Calculated properties

Q: What does DFT (PBE) give for orthorhombic Ga2SeS2 (Imm2)?
A: The net moment is 0.00 μB per atom.

Task: estimate the DFT (PBE) result for cubic HfMnIr2 (Fm-3m).
Answer: net moment 1.22 μB per atom

Q: What does DFT (r2SCAN) give for tetragonal CuZn2BS4 (I-42m)?
A: The net moment is 0.00 μB per atom.

Task: estimate the DFT (r2SCAN) result for monoclinic ordered In0.75Al0.25N (P21).
Answer: net moment 0.00 μB per atom

Task: estimate the PBE+U result for GaCrVO4 (Imma).
Answer: net moment 0.00 μB per atom

Q: What does hybrid DFT (HSE06) give for NaAg(OH)2 (C2/m)?
A: The net moment is 0.00 μB per atom.

Q: What does DFT (PBE) give for L10 CrPt?
A: The net moment is 1.50 μB per atom.

Task: estimate the DFT (PBE) result for Pr2Co9B6 (R-3m) (remark: 4f moments left out).
Answer: net moment 0.00 μB per atom

Q: What does HSEsol give for monoclinic KAg3Te2 (C2/m)?
A: The net moment is 0.00 μB per atom.

Task: estimate the DFT (PBE) result for BaSn2 (P-3m1).
Answer: net moment 0.00 μB per atom

Task: estimate the DFT (r2SCAN) result for TiNi2Rh (P4/mmm).
Answer: net moment 0.18 μB per atom

Task: estimate the DFT (PBE) result for cubic U4Tc7Ge6 (Im-3m).
Answer: net moment 0.08 μB per atom

Task: estimate the r²SCAN+rVV10 result for monoclinic Cu3InSnSe5 (Cm).
Answer: net moment 0.00 μB per atom

Task: estimate the DFT (r2SCAN) result for rhombohedral Li6Mg4O7 (R-3m).
Answer: net moment 0.00 μB per atom

Task: estimate the r²SCAN+U result for rhombohedral NbV3O6 (R32) (remark: the magnetic order is undecided).
Answer: net moment 0.00 μB per atom

Q: What does r²SCAN+rVV10 give for tetragonal K2BaAs2 (P42/mnm)?
A: The net moment is 0.00 μB per atom.

Task: estimate the DFT (r2SCAN) result for K2Fe2PdO5 (Imma).
Answer: net moment 0.00 μB per atom

Q: What does r²SCAN+U give for monoclinic CsVTcO5 (P21/m)?
A: The net moment is 0.00 μB per atom.

Task: estimate the r²SCAN+rVV10 result for NaLa2(CO3)3F (P-6m2).
Answer: net moment 0.00 μB per atom

Task: estimate the hybrid DFT (HSE06) result for K4ZrO4 (P-43m).
Answer: net moment 0.00 μB per atom

Q: What does DFT (r2SCAN) give for tetragonal SrAgSF (P4/nmm)?
A: The net moment is 0.00 μB per atom.

Task: estimate the DFT (r2SCAN) result for BaCuBi (P63/mmc).
Answer: net moment 0.00 μB per atom

Q: What does r²SCAN+rVV10 give for TiOsP (P4/nmm)?
A: The net moment is 0.00 μB per atom.

Task: estimate the DFT (PBE) result for monoclinic AgLa2FeO6 (P21/c).
Answer: net moment 0.00 μB per atom

Q: What does DFT (r2SCAN) give for orthorhombic Sc7Pt2Te2 (Imm2)?
A: The net moment is 0.07 μB per atom.

Task: estimate the r²SCAN+rVV10 result for monoclinic NbOI2 (C2).
Answer: net moment 0.00 μB per atom

Q: What does DFT (r2SCAN) give for Na2NiSe2 (C2/m)?
A: The net moment is 0.00 μB per atom.

Q: What does r²SCAN+D4 give for orthorhombic LiPO3 (Pbcm)?
A: The net moment is 0.00 μB per atom.

Q: What does DFT (r2SCAN) give for rhombohedral Rh4Pt2Al7 (R-3m)?
A: The net moment is 0.00 μB per atom.

Q: What does DFT (r2SCAN) give for orthorhombic NaLiO (Pnma)?
A: The net moment is 0.00 μB per atom.

Task: estimate the DFT (r2SCAN) result for LiCu3O4 (Pm-3n) (remark: the magnetic order is undecided).
Answer: net moment 0.00 μB per atom

Q: What does r²SCAN+U give for triclinic CrVO3 (P-1)?
A: The net moment is 0.00 μB per atom.